Computed values

Crystal & Case & Theory & Remark & Result \\
\hline
N in place of one Si atom 5.1 Å below the Si-terminated C49-TiSi2(021) surface & axes a < c < b, N relaxes off the site & RPBE on rescaled rev-vdW-DF2 geometries & the same calculation in rev-vdW-DF2 missed its lab check on pure metals; the real surface would probably be partly covered by its own adatoms & formation energy of substitutional N at the Si site relative to NH3(g) − 3/2 H2(g) and Si(s) 3.15 eV \\
Ni in place of one Si atom 3.0 Å below the Si-terminated NiSi2(111) surface & - & BEEF-vdW on rescaled rev-vdW-DF2 geometries & the same calculation in rev-vdW-DF2 missed its lab check on pure metals & substitution energy relative to bulk Si and ferromagnetic bulk Ni -0.24 eV; seg. energy (ref. like site at depth 4.6 Å, negative favors this site) 0.22 eV \\
single Ga_Si defect in the first atomic layer of Co/Si-terminated CoSi(100) & - & RPBE on rescaled rev-vdW-DF2 geometries & the same calculation in rev-vdW-DF2 missed its lab check on pure metals; the clean slab may be magnetic & formation energy of substitutional Ga at the Si site relative to GaH3(g) − 3/2 H2(g) and Si(s) -0.83 eV \\
one Mg atom filling a monovacancy 1.4 Å beneath the Mo(100) surface & - & rev-vdW-DF2 & this method missed its lab check on pure metals & formation energy of substitutional Mg on the Mo site (referenced to the elemental solids) 1.03 eV \\
Si-terminated IrSi(011) with one Ir atom 3.5 Å below the surface replaced by Ti & indices refer to a cell with b < a < c & rev-vdW-DF2 & this method missed its lab check on pure metals & formation energy of substitutional Ti on the Ir site (referenced to the elemental solids) -0.16 eV \\
Si-terminated ZrSi2(021) with one Zr atom 1.1 Å below the surface replaced by P & axes c < a < b, P relaxes off the site & BEEF-vdW on rescaled rev-vdW-DF2 geometries & the same calculation in rev-vdW-DF2 missed its lab check on pure metals; a whole plane shifted sideways, so it may depend on the slab's size; metastable, as a structure with a displaced host atom lies lower & formation energy of substitutional P at the Zr site relative to PH3(g) − 3/2 H2(g) and Zr(s) 3.07 eV \\
Ge in place of one Rh atom 4.3 Å below the Al/Rh-terminated RhAl(110) surface & - & rev-vdW-DF2 & this method missed its lab check on pure metals & formation energy of substitutional Ge on the Rh site (referenced to the elemental solids) 3.64 eV \\
one N atom filling a monovacancy 4.3 Å beneath the Rh(111) surface & N displaced from the lattice site after relaxation & RPBE on rescaled rev-vdW-DF2 geometries & the same calculation in rev-vdW-DF2 missed its lab check on pure metals & formation energy of substitutional N at the Rh site relative to NH3(g) − 3/2 H2(g) and Rh(s) 3.88 eV \\
Br substituting for one Ir atom 2.2 Å beneath the stepped Ir(211) surface & - & rev-vdW-DF2 & this method missed its lab check on pure metals & energy to replace one iridium atom with bromine, referred to gaseous HBr less half a molecule of H2 and to solid iridium 4.21 eV; seg. energy (ref. like site at depth 4.6 Å, negative favors this site) -0.52 eV \\
Pt substituting for one Al atom in the outermost atomic layer of Al-terminated θ-CuAl2(001) & Pt displaced from the lattice site after relaxation & RPBE on rescaled rev-vdW-DF2 geometries & the same calculation in rev-vdW-DF2 missed its lab check on pure metals & formation energy of substitutional Pt on the Al site (referenced to the elemental solids) -1.19 eV; seg. energy (ref. like site at depth 4.7 Å, negative favors this site) -0.16 eV \\
P in place of one Ni atom 5.2 Å below the ferromagnetic Ni(100) surface & - & r²SCAN+rVV10 on rescaled rev-vdW-DF2 geometries & the same calculation in rev-vdW-DF2 missed its lab check on pure metals & formation energy of substitutional P on the Ni site relative to PH3(g) − 3/2 H2(g) and ferromagnetic Ni(s) -1.12 eV \\
one Hf-for-Si substitution 1.9 Å deep in PtSi(011) with Si termination & indices refer to a cell with b < a < c & rev-vdW-DF2 & this method missed its lab check on pure metals & formation energy of substitutional Hf on the Si site (referenced to the elemental solids) 0.26 eV; seg. energy (ref. like site at depth 5.1 Å, negative favors this site) 0.08 eV \\
F in place of one Al atom in the top plane of the Al-terminated γ-TiAl(110) surface & indices of the four-atom cell, F relaxes off the site & r²SCAN+rVV10 on rescaled rev-vdW-DF2 geometries & the same calculation in rev-vdW-DF2 missed its lab check on pure metals; the slab may have a lower magnetic state & energy to replace one aluminum atom with fluorine, referred to gaseous HF less half a molecule of H2 and to solid aluminum -0.43 eV; seg. energy (ref. like site at depth 5.5 Å, negative favors this site) -2.19 eV \\
Nb in place of one Sc atom 4.9 Å below the Al/Sc-terminated Al3Sc(111) surface & - & rev-vdW-DF2 & this method missed its lab check on pure metals & formation energy of substitutional Nb on the Sc site (referenced to the elemental solids) 0.60 eV \\
one Cu-for-Al substitution 2.8 Å deep in RuAl(100) with Al termination & - & r²SCAN+rVV10 on rescaled rev-vdW-DF2 geometries & the same calculation in rev-vdW-DF2 missed its lab check on pure metals & formation energy of substitutional Cu on the Al site (referenced to the elemental solids) 2.27 eV; seg. energy (ref. like site at depth 5.8 Å, negative favors this site) -0.23 eV \\
P in place of one Al atom 4.2 Å below the Al/Ni-terminated NiAl(110) surface & - & r²SCAN+rVV10 on rescaled rev-vdW-DF2 geometries & the same calculation in rev-vdW-DF2 missed its lab check on pure metals & formation energy of substitutional P at the Al site relative to PH3(g) − 3/2 H2(g) and Al(s) 1.09 eV \\